Ba2Au4SnSb3 [P-4m2] by r2SCAN+rVV10 → reflectivity at 450 nm 49 %, reflectivity at 550 nm 50 %, reflectivity at 633 nm 47 %, reflectivity at 650 nm 47 %
Sn2CeCsCl8 [P-1, no. 2] by r2SCAN+U → cell volume per atom 34 A^3/atom
RaTiO3 [Pm-3m] by r2SCAN + SOC → valence-band split-off energy 0.46 eV, spin-orbit-induced spin splitting in the valence band 0.00 meV, valence-band linear Rashba/Dresselhaus spin-splitting coefficient 0.00 eV Å, conduction-band split-off energy 0.036 eV, conduction-band spin splitting 0.00 meV
SrNiCuGe [R3m] by DFT-r2SCAN → cell volume per atom 20 A^3/atom
Zn2Ag2Sr3 [C2/m, no. 12] by DFT-r2SCAN → imaginary part of the interband dielectric function at 3 eV 4.0, imaginary part of the interband dielectric function at 5 eV 2.6
La2SrGeN4 [Cmcm, no. 63] by DFT-r2SCAN → mean atoms-in-molecules (AIM) charge on Sr 1.52 e, mean atoms-in-molecules (AIM) charge on La 1.86 e, mean atoms-in-molecules (AIM) charge on Ge 1.67 e, mean atoms-in-molecules (AIM) charge on N -1.73 e
YAu8Zn4 [I4/mmm] by DFT-r2SCAN → unscreened Drude ħω_p 5.92 eV, smallest principal Drude plasma energy ħω_p 5.84 eV, Q_LSP (−ε′/ε″) at 633 nm 1.4, solar absorptance of an opaque sample 25 %, T_lum (film thickness 10 nm) 30 %, hyperbolic bandwidth 0.00 eV
AlZn2Au4Y [R-3m, no. 166] by DFT-r2SCAN → real part of the relative permittivity at 633 nm -12, Im(ε) at 633 nm 15